DFT results

Compound	Symmetry	System	Theory	Remark	Result
diamond-cubic germanium	-	substitutional Er atom	HSE06 + a hydrogenic model with r2SCAN's band mass	an unsure finite-size correction; spin-orbit coupling matters here, and is left out; this method missed its lab check; 4f levels left out	transition level ε(0/-1) measured from the VBM 0.01 eV; transition level ε(0/-1) measured down from the CBM 0.75 eV
zinc-blende indium phosphide	F4̄3m	interstitial Cl (Clᵢ)	HSE	a lower state may be missing; this method missed its lab check	transition level ε(+1/-1) measured from the VBM 1.06 eV; transition level ε(+1/-1) measured down from the CBM 0.36 eV
β-silicon carbide	-	substitutional Zr on the C site (Zr_{C})	r2SCAN with HSE06 band edges	less sure for a partly filled d or f shell; a charge may not be stable; an unsure finite-size correction	transition level ε(+4/+3) measured from the VBM 0.17 eV; transition level ε(+4/+3) measured down from the CBM 2.06 eV
θ-aluminum oxide	C2/m	pair made of substitutional N on the O site and a vacancy on the Al sublattice (N_{O}–V_{Al}), lowest-energy configuration for each charge state	HSE	not checked against measurements	transition level ε(0/-2) measured from the VBM 2.63 eV; pressure derivative of the (0/-2) level position above the valence-band maximum -8 meV/GPa; ∂(E_CBM − ε(0/-2))/∂P 53 meV/GPa
Re_Mo + H adatom pair in a suspended 2H-MoSe₂ monolayer	-	-	dielectric-dependent range-separated hybrid r2SCAN	the defect holds the carrier little better than the perfect sheet does; the same atoms are lower as another defect; such values missed their lab check	transition level ε(0/-1) measured from the VBM 2.53 eV; transition level ε(0/-1) measured down from the CBM -0.09 eV; (0/-1) charge transition level relative to the vacuum level -3.46 eV
intralayer W interstitial in freestanding monolayer 2H-WSe₂ under 2% biaxial compressive strain	-	-	HSE	the same atoms are lower as another defect; such values missed their lab check	transition level ε(+2/+1) measured from the VBM -0.05 eV; transition level ε(+2/+1) measured down from the CBM 2.20 eV; (+2/+1) charge transition level relative to the vacuum level -5.46 eV; transition level ε(+1/0) measured from the VBM 0.18 eV; transition level ε(+1/0) measured down from the CBM 1.97 eV; (+1/0) charge transition level relative to the vacuum level -5.23 eV
MgO	Fm-3m	vanadium (V, which isn't a vacancy) on Mg's site	r2SCAN with HSE06 band edges	less sure for a partly filled d or f shell; an unsure finite-size correction; the host's gap may be too narrow; this method missed its lab check	transition level ε(+3/+2) measured from the VBM 1.01 eV; transition level ε(+3/+2) measured down from the CBM 5.53 eV
CuAu-I ordered As₂GaIn	-	As on the Ga site (As_{Ga}), atomically ordered alloy, global-minimum geometry for each charge state q	DD-r2SCAN	not checked against measurements	transition level ε(+1/0) measured from the VBM 0.52 eV; pressure derivative of the (+1/0) level position above the valence-band maximum 14 meV/GPa; ∂(E_CBM − ε(+1/0))/∂P 86 meV/GPa
3R-molybdenum disulphide	R3m	substitutional Zr on the Mo site (Zr_{Mo})	DD-RSH-CAM	less sure for a partly filled d or f shell	transition level ε(-1/-2) measured from the VBM 0.57 eV; transition level ε(-1/-2) measured down from the CBM 0.81 eV
β-Si3N4	P63/m	S on N's site, on the N site with 3 Si neighbours at a mean 1.74 Å, net spin 1 μB at charge -2 and 0 μB at charge -3, in a metastable form at charge -3	DD-r2SCAN	it has rearranged away from the named sites; one charge is never the lowest (negative U)	transition level ε(-2/-3) measured from the VBM 5.23 eV; transition level ε(-2/-3) measured down from the CBM 1.72 eV
zinc-blende cadmium sulphide	F4̄3m	interstitial B (Bᵢ)	r2SCAN with HSE06 band edges	a lower state may be missing; an unsure finite-size correction	transition level ε(+3/+1) measured from the VBM 1.46 eV; transition level ε(+3/+1) measured down from the CBM 0.65 eV
P on Se's site in free-standing monolayer GaSe	-	-	dielectric-dependent range-separated hybrid r2SCAN	such values missed their lab check	transition level ε(+1/0) measured from the VBM 0.67 eV; transition level ε(+1/0) measured down from the CBM 3.07 eV; (+1/0) charge transition level relative to the vacuum level -6.13 eV; transition level ε(0/-1) measured from the VBM 1.63 eV; transition level ε(0/-1) measured down from the CBM 2.11 eV; (0/-1) charge transition level relative to the vacuum level -5.17 eV
diamond cubic silicon	Fd3̄m	interstitial Ca (Caᵢ), spin magnetic moments of 0 and 1 μB in charge states +2 and +1, respectively	HISS	this method missed its lab check	transition level ε(+2/+1) measured from the VBM 1.16 eV; transition level ε(+2/+1) measured down from the CBM 0.26 eV
alpha-quartz silica	-	substitutional Sc on the Si site (Sc_{Si}), spin magnetic moments of 1 and 0 μB in charge states 0 and -1, respectively	HSE	-	transition level ε(0/-1) measured from the VBM 1.44 eV; transition level ε(0/-1) measured down from the CBM 6.38 eV
Ge on Sn's site beside a vacancy of S in free-standing monolayer 1T-SnS2	-	-	HSE	such values missed their lab check	transition level ε(+2/+1) measured from the VBM 1.04 eV; transition level ε(+2/+1) measured down from the CBM 1.48 eV; (+2/+1) charge transition level relative to the vacuum level -6.40 eV; transition level ε(+1/0) measured from the VBM 1.33 eV; transition level ε(+1/0) measured down from the CBM 1.19 eV; (+1/0) charge transition level relative to the vacuum level -6.11 eV
C-type dysprosia	-	substitutional S on the O site (S_{O})	G0W0 from r2SCAN + r2SCAN relaxation energies	the host's gap may be too narrow; the carriers probably lie mostly on the host's atoms; not converged with the cell's size; not checked against measurements; 4f levels left out	transition level ε(+2/0) measured from the VBM 1.77 eV